Computed values

Task: estimate the BLYP result for W3Ag (Pm-3m).
Answer: computed bandgap energy 0.0 eV

Q: What does DFT (PBEsol) give for BiSeBr (Pnma)?
A: The mean atomic volume is 30 Å³/atom.

Q: What does DFT (PBE) give for the (110) face of Ge1 Ni1 Si1 (F-43m) (3.9-Å-thick slab)?
A: The N(E) within ~0.2 eV of EF is 0.461 states/eV per atom.

Q: What does DFT (r2SCAN) give for O_{i}⁰ in ordered Ge2.5Si0.5N4 (I-4) (relative to the pure elements, supercell of 28 atoms)?
A: The formation enthalpy is 1.3 eV.